Simulation summary

1. Al4PdSi (R-3m): r²SCAN 11 component of the elastic stiffness tensor in Voigt notation 149 GPa, 12 component of the elastic stiffness tensor in Voigt notation 100 GPa, 13 component of the elastic stiffness tensor in Voigt notation 57.1 GPa, 33 component of the elastic stiffness tensor in Voigt notation 169 GPa, 44 component of the elastic stiffness tensor in Voigt notation 50.1 GPa, 14 component of the elastic stiffness tensor in Voigt notation -11.0 GPa
2. cupromolybdite (Cu3Mo2O9): r²SCAN 11 component of the elastic stiffness tensor in Voigt notation 64.7 GPa, 12 component of the elastic stiffness tensor in Voigt notation 44.4 GPa, 13 component of the elastic stiffness tensor in Voigt notation 23.9 GPa, 22 component of the elastic stiffness tensor in Voigt notation 207 GPa, 23 component of the elastic stiffness tensor in Voigt notation 47.8 GPa, 33 component of the elastic stiffness tensor in Voigt notation 80.3 GPa
3. B2Ba2CaS6 (C2/m): r²SCAN 44 component of the elastic stiffness tensor in Voigt notation 7.1 GPa, 55 component of the elastic stiffness tensor in Voigt notation 18.7 GPa, 66 component of the elastic stiffness tensor in Voigt notation 25.0 GPa, 15 component of the elastic stiffness tensor in Voigt notation 10.0 GPa, 25 component of the elastic stiffness tensor in Voigt notation -2.5 GPa, 35 component of the elastic stiffness tensor in Voigt notation -3.5 GPa
4. Ge4SSe3 (P-1): r²SCAN+rVV10 11 component of the elastic stiffness tensor in Voigt notation 85.5 GPa, 12 component of the elastic stiffness tensor in Voigt notation 12.8 GPa, 13 component of the elastic stiffness tensor in Voigt notation 10.2 GPa, 22 component of the elastic stiffness tensor in Voigt notation 96.2 GPa, 23 component of the elastic stiffness tensor in Voigt notation 9.8 GPa, 33 component of the elastic stiffness tensor in Voigt notation 48.2 GPa
5. Mg3Ti4(PO4)6 (P-1): r²SCAN+U 45 component of the elastic stiffness tensor in Voigt notation -2.7 GPa, 46 component of the elastic stiffness tensor in Voigt notation -1.1 GPa, 56 component of the elastic stiffness tensor in Voigt notation 1.9 GPa
6. C14 Fe2W: r²SCAN 11 component of the elastic stiffness tensor in Voigt notation 400 GPa, 12 component of the elastic stiffness tensor in Voigt notation 150 GPa, 13 component of the elastic stiffness tensor in Voigt notation 137 GPa, 33 component of the elastic stiffness tensor in Voigt notation 408 GPa, 44 component of the elastic stiffness tensor in Voigt notation 108 GPa
7. NiSc2 (Fd-3m): r²SCAN 11 component of the elastic stiffness tensor in Voigt notation 123 GPa, 12 component of the elastic stiffness tensor in Voigt notation 73.8 GPa, 44 component of the elastic stiffness tensor in Voigt notation 36.2 GPa
8. B6Mo2V3 (Cmmm): r²SCAN 44 component of the elastic stiffness tensor in Voigt notation 227 GPa, 55 component of the elastic stiffness tensor in Voigt notation 253 GPa, 66 component of the elastic stiffness tensor in Voigt notation 224 GPa
9. In2Te3 (I41md): r²SCAN+rVV10 11 component of the elastic stiffness tensor in Voigt notation 38.0 GPa, 12 component of the elastic stiffness tensor in Voigt notation 9.8 GPa, 13 component of the elastic stiffness tensor in Voigt notation 5.7 GPa, 33 component of the elastic stiffness tensor in Voigt notation 23.3 GPa, 44 component of the elastic stiffness tensor in Voigt notation 10.3 GPa, 66 component of the elastic stiffness tensor in Voigt notation 1.6 GPa
10. LuNbO4 (P2/c): r²SCAN 44 component of the elastic stiffness tensor in Voigt notation 56.9 GPa, 55 component of the elastic stiffness tensor in Voigt notation 56.7 GPa, 66 component of the elastic stiffness tensor in Voigt notation 64.8 GPa, 15 component of the elastic stiffness tensor in Voigt notation 21.5 GPa, 25 component of the elastic stiffness tensor in Voigt notation 11.4 GPa, 35 component of the elastic stiffness tensor in Voigt notation 1.0 GPa
11. Ba4GeBr3 (P2/c): r²SCAN+rVV10 46 component of the elastic stiffness tensor in Voigt notation 11.7 GPa
12. Ir4MnV3 (Cmmm): r²SCAN 44 component of the elastic stiffness tensor in Voigt notation 199 GPa, 55 component of the elastic stiffness tensor in Voigt notation 151 GPa, 66 component of the elastic stiffness tensor in Voigt notation 162 GPa
13. Mn2Pt9Sc (P4/mmm): r²SCAN 11 component of the elastic stiffness tensor in Voigt notation 312 GPa, 12 component of the elastic stiffness tensor in Voigt notation 180 GPa, 13 component of the elastic stiffness tensor in Voigt notation 179 GPa, 33 component of the elastic stiffness tensor in Voigt notation 313 GPa, 44 component of the elastic stiffness tensor in Voigt notation 111 GPa, 66 component of the elastic stiffness tensor in Voigt notation 113 GPa
14. Nb5Ta11 (Pm): r²SCAN 46 component of the elastic stiffness tensor in Voigt notation -0.3 GPa
15. Cl7Ga2OSb (P21/m): r²SCAN+rVV10 46 component of the elastic stiffness tensor in Voigt notation -1.9 GPa
16. Ag2Fe2MnO12P3 (C2/c): r²SCAN+U 44 component of the elastic stiffness tensor in Voigt notation 43.4 GPa, 55 component of the elastic stiffness tensor in Voigt notation 58.9 GPa, 66 component of the elastic stiffness tensor in Voigt notation 35.3 GPa, 15 component of the elastic stiffness tensor in Voigt notation 20.2 GPa, 25 component of the elastic stiffness tensor in Voigt notation 9.1 GPa, 35 component of the elastic stiffness tensor in Voigt notation -1.1 GPa
17. HfMgPtZn (F-43m): r²SCAN 11 component of the elastic stiffness tensor in Voigt notation 166 GPa, 12 component of the elastic stiffness tensor in Voigt notation 118 GPa, 44 component of the elastic stiffness tensor in Voigt notation 74.8 GPa
18. LaN4NbSr2 (Pmn21): r²SCAN 11 component of the elastic stiffness tensor in Voigt notation 123 GPa, 12 component of the elastic stiffness tensor in Voigt notation 87.2 GPa, 13 component of the elastic stiffness tensor in Voigt notation 65.1 GPa, 22 component of the elastic stiffness tensor in Voigt notation 138 GPa, 23 component of the elastic stiffness tensor in Voigt notation 77.2 GPa, 33 component of the elastic stiffness tensor in Voigt notation 80.8 GPa
19. Ag5Ca6Mg (P2/m): r²SCAN 46 component of the elastic stiffness tensor in Voigt notation -0.4 GPa
20. GeHfNi2O6 (R3): r²SCAN+U 11 component of the elastic stiffness tensor in Voigt notation 357 GPa, 12 component of the elastic stiffness tensor in Voigt notation 155 GPa, 13 component of the elastic stiffness tensor in Voigt notation 146 GPa, 33 component of the elastic stiffness tensor in Voigt notation 335 GPa, 44 component of the elastic stiffness tensor in Voigt notation 112 GPa, 14 component of the elastic stiffness tensor in Voigt notation -3.5 GPa
21. CuNpO4 (P21/c): r²SCAN 46 component of the elastic stiffness tensor in Voigt notation -28.3 GPa
22. C15H14CoN2O4 (P-1): r²SCAN+rVV10 45 component of the elastic stiffness tensor in Voigt notation -5.4 GPa, 46 component of the elastic stiffness tensor in Voigt notation -1.2 GPa, 56 component of the elastic stiffness tensor in Voigt notation -3.7 GPa
23. BaCu2GaGe (P4/nmm): r²SCAN 11 component of the elastic stiffness tensor in Voigt notation 122 GPa, 12 component of the elastic stiffness tensor in Voigt notation 30.1 GPa, 13 component of the elastic stiffness tensor in Voigt notation 51.3 GPa, 33 component of the elastic stiffness tensor in Voigt notation 69.9 GPa, 44 component of the elastic stiffness tensor in Voigt notation 39.8 GPa, 66 component of the elastic stiffness tensor in Voigt notation 19.1 GPa
24. In2Zn4Zr3 (C2/m): r²SCAN 44 component of the elastic stiffness tensor in Voigt notation 79.6 GPa, 55 component of the elastic stiffness tensor in Voigt notation 58.5 GPa, 66 component of the elastic stiffness tensor in Voigt notation 79.4 GPa, 15 component of the elastic stiffness tensor in Voigt notation -7.5 GPa, 25 component of the elastic stiffness tensor in Voigt notation 4.5 GPa, 35 component of the elastic stiffness tensor in Voigt notation -13.9 GPa